At the DD-RSH-CAM level, a Mg-for-Hf substitution in ordered Hf0.5Zr0.5O2 in P2_1, #4 (an ordered alloy) shows a distance from the Mg atom to its nearest neighbour, O (charge +2) of 1.99 Å, a displacement of the Mg atom from the lattice site (charge +2) of 0.38 Å, a distance from the Mg atom to its nearest neighbour, O (charge 0) of 1.97 Å, a displacement of the Mg atom from the lattice site (charge 0) of 0.31 Å, a distance from the Mg atom to its nearest neighbour, O (charge -2) of 2.06 Å and a displacement of the Mg atom from the lattice site (charge -2) of 0.12 Å. At the DD-RSH-CAM level, a Mg interstitial defect in ferroelectric orthorhombic hafnium dioxide shows a distance from the Mg atom to its nearest neighbour, O (charge +2) of 1.87 Å and a distance from the Mg atom to its nearest neighbour, O (charge 0) of 1.91 Å. At the DD-RSH-CAM level, a Mg-for-Li substitution in ferroelectric LN in R3c, #161 shows a distance from the Mg atom to its nearest neighbour, O (charge +1) of 2.05 Å, a displacement of the Mg atom from the lattice site (charge +1) of 0.06 Å, a distance from the Mg atom to its nearest neighbour, O (charge 0) of 2.05 Å and a displacement of the Mg atom from the lattice site (charge 0) of 0.09 Å. According to HSE, Mg on Ga's site in ZnInGaO4 in R3m has a distance from the Mg atom to its nearest neighbour, O (charge +1) of 1.89 Å, a displacement of the Mg atom from the lattice site (charge +1) of 0.33 Å, a distance from the Mg atom to its nearest neighbour, O (charge 0) of 1.90 Å, a displacement of the Mg atom from the lattice site (charge 0) of 0.24 Å, a distance from the Mg atom to its nearest neighbour, O (charge -1) of 1.99 Å and a displacement of the Mg atom from the lattice site (charge -1) of 0.01 Å. At the r²SCAN level, a Mg-for-Zr substitution in polar orthorhombic zirconium oxide shows a distance from the Mg atom to its nearest neighbour, O (charge 0) of 1.97 Å and a displacement of the Mg atom from the lattice site (charge 0) of 0.31 Å. At the HSE level, Mg on Be's site in wurtzite BeO in P63mc (remark: this charge state isn't settled) shows a distance from the Mg atom to its nearest neighbour, O (charge -2) of 1.86 Å and a displacement of the Mg atom from the lattice site (charge -2) of 0.17 Å. According to HSE, a Mg-for-Zr substitution in orthorhombic lead zirconium oxide has a distance from the Mg atom to its nearest neighbour, O (charge 0) of 2.05 Å, a displacement of the Mg atom from the lattice site (charge 0) of 0.12 Å, a distance from the Mg atom to its nearest neighbour, O (charge -2) of 2.07 Å and a displacement of the Mg atom from the lattice site (charge -2) of 0.03 Å. At the DD-RSH-CAM level, a Mg interstitial defect in ceria (cerium(IV) oxide) in Fm-3m, #225 (remark: this charge state isn't settled) shows a distance from the Mg atom to its nearest neighbour, O (charge +2) of 2.25 Å and a distance from the Mg atom to its nearest neighbour, O (charge +1) of 2.25 Å. According to r²SCAN, a Mg-for-Sc substitution in cubic scandium(III) oxide (on the 24d site with 6 O neighbours at a mean 2.12 Å) has a distance from the Mg atom to its nearest neighbour, O (charge +1) of 2.04 Å, a displacement of the Mg atom from the lattice site (charge +1) of 0.21 Å, a distance from the Mg atom to its nearest neighbour, O (charge 0) of 1.98 Å, a displacement of the Mg atom from the lattice site (charge 0) of 0.14 Å, a distance from the Mg atom to its nearest neighbour, O (charge -1) of 2.05 Å and a displacement of the Mg atom from the lattice site (charge -1) of 0.03 Å. According to HSE, a Mg interstitial defect in tetragonal rutile stannic oxide has a distance from the Mg atom to its nearest neighbour, O (charge +2) of 1.90 Å. According to HSE, a Mg-for-Te substitution in α-tellurium(IV) oxide has a distance from the Mg atom to its nearest neighbour, O (charge 0) of 1.97 Å, a displacement of the Mg atom from the lattice site (charge 0) of 0.27 Å, a distance from the Mg atom to its nearest neighbour, O (charge -2) of 1.93 Å and a displacement of the Mg atom from the lattice site (charge -2) of 0.24 Å. According to DD-RSH-CAM, a Mg-for-W substitution in tungstic oxide in P2_1/c, #14 (remark: this charge state isn't settled) has a distance from the Mg atom to its nearest neighbour, O (charge +2) of 1.81 Å, a displacement of the Mg atom from the lattice site (charge +2) of 1.02 Å, a distance from the Mg atom to its nearest neighbour, O (charge +1) of 1.87 Å, a displacement of the Mg atom from the lattice site (charge +1) of 0.65 Å, a distance from the Mg atom to its nearest neighbour, O (charge 0) of 1.83 Å and a displacement of the Mg atom from the lattice site (charge 0) of 0.72 Å.